DFT results

Q: What does HSE06 (on a learned potential's structures, which DFT didn't relax again where its forces were small, with any size correction from that potential's own relaxations, and in HSE06's lattice) give for orthorhombic NaTaO3 (Pnma) (remark: here with no correction for the supercell's size)?
A: The O vacancy migration barrier along the lowest-energy path (HSE06) is 0.50 eV.

Q: What does a search for hops corrected in HSE06 (with a learned potential, which alone relaxed some or all structures) give for Ti2SnO6 (P-31m) (ion: O, by: vacancy, directions: 1) (remark: here with no correction for the supercell's size)?
A: The O vacancy migration barrier along the lowest-energy path (HSE06) is 1.32 eV.

Q: What does a search for hops corrected in HSE06 (with a learned potential, which alone relaxed some or all structures) give for monoclinic copper manganese oxide (CuMnO₂) (C2/m) (ion: O, by: vacancy, directions: 1)?
A: The O vacancy migration barrier along the lowest-energy path (HSE06) is 0.78 eV.

Task: estimate the HSE06 (on a learned potential's structures, which DFT didn't relax again where its forces were small, with any size correction from that potential's own relaxations, and in HSE06's lattice) result for Sr2DyTaO6 (P21/c) (remark: here with no correction for the supercell's size).
Answer: O vacancy migration barrier along the lowest-energy path (HSE06) 1.07 eV

Q: What does a search for hops corrected in HSE06 (with a learned potential, which alone relaxed some or all structures) give for cubic calcium copper tin oxide (CaCu₃Sn₄O₁₂) (Im3̄) (ion: O, by: vacancy, directions: 1) (remark: here with no correction for the supercell's size)?
A: The O vacancy migration barrier along the lowest-energy path (HSE06) is 0.78 eV.

Q: What does HSE06 (on a learned potential's structures, which DFT didn't relax again where its forces were small, with any size correction from that potential's own relaxations, and in HSE06's lattice) give for GeV2O6 (P-1) (remark: here with no correction for the supercell's size)?
A: The O vacancy migration barrier along the lowest-energy path (HSE06) is 0.66 eV.

Q: What does a search for hops corrected in HSE06 (with a learned potential, which alone relaxed some or all structures) give for NiTeO4 (P21/c) (ion: O, by: vacancy, directions: 1)?
A: The O vacancy migration barrier along the lowest-energy path (HSE06) is 1.82 eV.

Task: estimate the HSE06 (on a learned potential's structures, which DFT didn't relax again where its forces were small, with any size correction from that potential's own relaxations, and in HSE06's lattice) result for orthorhombic iron cobaltite (Imma) (remark: here with no correction for the supercell's size).
Answer: O vacancy migration barrier along the lowest-energy path (HSE06) 1.24 eV

Q: What does HSE06 (on a learned potential's structures, which DFT didn't relax again where its forces were small, with any size correction from that potential's own relaxations, and in HSE06's lattice) give for columbite-type magnesium metaniobate (remark: here with no correction for the supercell's size)?
A: The O vacancy migration barrier along the lowest-energy path (HSE06) is 1.06 eV.

Q: What does HSE06 (on a learned potential's structures, which DFT didn't relax again where its forces were small, with any size correction from that potential's own relaxations, and in HSE06's lattice) give for monoclinic potassium tetratitanate (C2/m)?
A: The O vacancy migration barrier along the lowest-energy path (HSE06) is 0.76 eV.

Q: What does a search for hops corrected in HSE06 (with a learned potential, which alone relaxed some or all structures) give for monoclinic ordered Sn₀.₅Ge₀.₅O₂ (P2₁/c) (ion: O, by: vacancy, directions: 1)?
A: The O vacancy migration barrier along the lowest-energy path (HSE06) is 0.72 eV.

Q: What does a search for hops corrected in HSE06 (with a learned potential, which alone relaxed some or all structures) give for cubic nickel monoxide (Fm3̄m) (remark: here with no correction for the supercell's size)?
A: The O vacancy migration barrier along the lowest-energy path (HSE06) is 2.59 eV.

Q: What does HSE06 (on a learned potential's structures, which DFT didn't relax again where its forces were small, with any size correction from that potential's own relaxations, and in HSE06's lattice) give for rhombohedral zinc nickel oxide (ZnNiO₂) (R3̄m) (remark: here with no correction for the supercell's size)?
A: The O vacancy migration barrier along the lowest-energy path (HSE06) is 1.66 eV.

Q: What does a search for hops corrected in HSE06 (with a learned potential, which alone relaxed some or all structures) give for Al2MoO6 (P42/mnm)?
A: The O vacancy migration barrier along the lowest-energy path (HSE06) is 1.11 eV.